We ran HSE03 on the (10-10) surface of CdMgO2 (R-3m) (4.5 Å film) and found that its IP is 4.79 eV.